Simulation summary

reaction of [Co(H2O)6]²⁺ with C4H4O6²⁻ in water to give [Co(C4H4O6)(H2O)3] and 3 H2O, ligand, in any protonation state: L-tartrate / ωB97M-V/SMD//B3LYP-D4 with no outer waters (remark: this method missed its lab check; the method's mean absolute error on like measurements is 8.1 log units) / decadic logarithm of the complexation constant at 25 °C: 10.4 / standard Gibbs free energy of reaction at 25 °C: -59.5 kJ mol⁻¹
reaction [Pb(H2O)6]²⁺ + Cl⁻ ⇌ [PbCl(H2O)3]⁺ + 3 H2O in aqueous solution / DLPNO-CCSD(T)/CBS//B3LYP-D4 plus ωB97M-V/SMD solvation with no outer waters (remark: the same calculation in ωB97M-V/SMD missed its lab check; the method's mean absolute error on like measurements is 9.5 log units) / decadic logarithm of the complexation constant at 25 °C: 13.0
complexation equilibrium [Ni(C2O4)(H2O)4](aq) + C2O4²⁻(aq) ⇌ [Ni(C2O4)2(H2O)2]²⁻(aq) + 2 H2O, ligand, in any protonation state: oxalate / r2SCAN-D4/SMD//B3LYP-D4 with 12 explicit outer waters (remark: the same calculation in ωB97M-V/SMD missed its lab check; the method's mean absolute error on like measurements is 1.9 log units) / decadic logarithm of the complexation constant at 25 °C: 3.8
ligand substitution [Hg(H2O)6]²⁺ + C2H8N2 ⇄ [Hg(C2H8N2)(H2O)3]²⁺ + 3 H2O in aqueous medium, ligand, in any protonation state: ethylenediamine / LC-ωPBE-D3(BJ)/SMD//B3LYP-D4 with no outer waters (remark: the same calculation in ωB97M-V/SMD missed its lab check; the method's mean absolute error on like measurements is 8.8 log units) / decadic logarithm of the complexation constant at 25 °C: 20.1
aqueous-phase displacement of H2O from the [Pt(H2O)4]²⁺ ion by Cl⁻ to form [PtCl(H2O)3]⁺ / LC-ωPBE-D3(BJ)/SMD//B3LYP-D4 with no outer waters (remark: the same calculation in ωB97M-V/SMD missed its lab check; the method's mean absolute error on like measurements is 8.8 log units) / decadic logarithm of the complexation constant at 25 °C: 17.5
reaction [Al(H3SiO4)(H2O)5]²⁺ + H3SiO4⁻ ⇌ [Al(H3SiO4)2(H2O)4]⁺ + H2O in aqueous solution, ligand, in any protonation state: silicate / ωB97M-V/SMD//B3LYP-D4 with 12 explicit outer waters plus a DLPNO-CCSD(T) correction found without them (remark: the same calculation in ωB97M-V/SMD missed its lab check; the method's mean absolute error on like measurements is 2.3 log units) / decadic logarithm of the complexation constant at 25 °C: 4.8
formation of [Al(C2H4NO2)(H2O)4]²⁺ and 2 H2O from [Al(H2O)6]³⁺ and C2H4NO2⁻ in aqueous solution, ligand, in any protonation state: acetohydroxamate / r2SCAN-D4/SMD//B3LYP-D4 with no outer waters (remark: the same calculation in ωB97M-V/SMD missed its lab check; the method's mean absolute error on like measurements is 8.8 log units) / decadic logarithm of the complexation constant at 25 °C: 25.2
the aqueous equilibrium [Cd(H2O)7]²⁺ + H3SiO4⁻ ⇌ [Cd(H3SiO4)(H2O)5]⁺ + 2 H2O, ligand, in any protonation state: silicate / r2SCAN-D4/SMD//B3LYP-D4 with 12 explicit outer waters (remark: the same calculation in ωB97M-V/SMD missed its lab check; the method's mean absolute error on like measurements is 1.9 log units) / decadic logarithm of the complexation constant at 25 °C: 3.0
ligand exchange [Al(H2O)6]³⁺ + Cl⁻ → [AlCl(H2O)5]²⁺ + H2O in water / PBE0-D3(BJ)/SMD//B3LYP-D4 with no outer waters (remark: the same calculation in ωB97M-V/SMD missed its lab check; the method's mean absolute error on like measurements is 8.8 log units) / decadic logarithm of the complexation constant at 25 °C: 7.7
formation of [Cr(NH3)3(H2O)3]³⁺ from [Cr(NH3)2(H2O)4]³⁺ and NH3 in water with loss of H2O / PBE0-D3(BJ)/SMD//B3LYP-D4 with 12 explicit outer waters (remark: the same calculation in ωB97M-V/SMD missed its lab check; the method's mean absolute error on like measurements is 2.2 log units) / decadic logarithm of the complexation constant at 25 °C: 2.7
NH2OH binding to [Zn(H2O)6]²⁺ in water (giving [Zn(NH2OH)(H2O)5]²⁺ + H2O), ligand, in any protonation state: hydroxylamine / ωB97M-V/C-PCM//B3LYP-D4 with no outer waters (remark: the same calculation in ωB97M-V/SMD missed its lab check; a structure keeps a stray imaginary mode) / decadic logarithm of the complexation constant at 25 °C: 1.1
aqueous equilibrium [AgI2]⁻ + I⁻ ⇌ [AgI3]²⁻ / r2SCAN-D4/SMD//B3LYP-D4 with no outer waters (remark: the same calculation in ωB97M-V/SMD missed its lab check; the method's mean absolute error on like measurements is 8.8 log units) / decadic logarithm of the complexation constant at 25 °C: 1.0
C3H3NS binding to [Zn(H2O)6]²⁺ in water (giving [Zn(C3H3NS)(H2O)5]²⁺ + H2O), ligand, in any protonation state: thiazole / DLPNO-CCSD(T)/CBS//B3LYP-D4 plus ωB97M-V/SMD solvation with no outer waters (remark: the same calculation in ωB97M-V/SMD missed its lab check; the method's mean absolute error on like measurements is 9.5 log units) / decadic logarithm of the complexation constant at 25 °C: 0.8
complex-formation equilibrium Ag(H2O)5⁺ + C2O4²⁻ = Ag(C2O4)(H2O)2⁻ + 3 H2O in aqueous medium, ligand, in any protonation state: oxalate / LC-ωPBE-D3(BJ)/SMD//B3LYP-D4 with no outer waters (remark: the same calculation in ωB97M-V/SMD missed its lab check; the method's mean absolute error on like measurements is 8.8 log units; a structure keeps a stray imaginary mode) / decadic logarithm of the complexation constant at 25 °C: 8.4
complex formation equilibrium [In(H2O)6]³⁺ + C4H4O6²⁻ ⇄ [In(C4H4O6)(H2O)4]⁺ + 2 H2O in aqueous medium, ligand, in any protonation state: L-tartrate / r2SCAN-D4/SMD//B3LYP-D4 with no outer waters (remark: the same calculation in ωB97M-V/SMD missed its lab check; the method's mean absolute error on like measurements is 8.8 log units) / decadic logarithm of the complexation constant at 25 °C: 15.4
the aqueous equilibrium [Ga(H2O)6]³⁺ + C2H6O2 ⇌ [Ga(C2H6O2)(H2O)4]³⁺ + 2 H2O, ligand, in any protonation state: ethylene glycol / ωB97M-V/C-PCM//B3LYP-D4 with no outer waters (remark: the same calculation in ωB97M-V/SMD missed its lab check) / decadic logarithm of the complexation constant at 25 °C: -0.1